DFT results

TaWC2 (space group #166) / LDA / formation enthalpy -0.27 eV atom⁻¹
MgGeSi2P4 (space group #82) / r2SCAN (remark: doubtful: it includes the strain energy of another functional's geometry) / formation enthalpy -0.18 eV atom⁻¹
NbSiC2 (space group P63mc) / LDA / formation enthalpy 0.13 eV atom⁻¹
ordered YIn1.5Ga0.5N3 (space group #8) / vdW-DF-cx (remark: doubtful: it includes the strain energy of another functional's geometry) / formation enthalpy -0.60 eV atom⁻¹
Pb8S3Se5 (space group Pmm2) / MACE-MPA-0 (machine-learned potential) / formation enthalpy -0.56 eV atom⁻¹
TaSi5C6 (space group #156) / PBEsol / formation enthalpy -0.13 eV atom⁻¹
W2MoSi6 (space group I4/mmm) / r2SCAN / formation enthalpy -0.36 eV atom⁻¹
ordered Si1.5Ge0.5C (space group #44) / LAK (remark: doubtful: it includes the strain energy of another functional's geometry) / formation enthalpy 0.19 eV atom⁻¹
Cu2GaAlTe4 (space group I-4) / PBE / formation enthalpy -0.32 eV atom⁻¹
ordered Ga2Se1.5Te1.5 (space group #10) / PBE+D3(BJ) / formation enthalpy -0.31 eV atom⁻¹
TiMnGa2 (space group #65) / r2SCAN (remark: doubtful: it includes the strain energy of another functional's geometry) / formation enthalpy -0.36 eV atom⁻¹
ordered Sn0.2Ge0.8S0.2Te0.8 (space group #160) / rev-vdW-DF2 / formation enthalpy -0.19 eV atom⁻¹